Calculated properties

Q: What does r²SCAN+rVV10 give for the (001) facet of tetragonal NbO(PO₄)?
A: The valence band maximum below the vacuum level is 9.19 eV.

Q: What does r²SCAN give for ZnTe, doped with 10^19.23 cm⁻³ P, grown at 1000 °C with anion share 0.23?
A: The log₁₀ of the valence-band hole concentration in cm⁻³ is 19.23 and the dopant supersaturation is -0.660 eV.

Task: estimate the r2SCAN result for ScZrF7 (space group Cmmm).
Answer: computed Eg^dir 5.64 eV

Task: estimate the r2SCAN result for half-Heusler LiAuSb.
Answer: magnetic moment per atom 0.00 μB per atom